Simulation summary

| crystal | system | functional | shortest bond from adsorbate C to surface Y [Å] | shortest bond from adsorbate Zn to surface O [Å] | largest change in Zn-C bond length on adsorption [Å] |
|---|---|---|---|---|---|
| ZnEt2 adsorbed on fluorinated bixbyite Y2O3(111), with 3.1 bridging F per nm² | undissociated, 0.52 molecules/nm² | r2SCAN+rVV10 | 2.86 | 2.08 | 0.073 |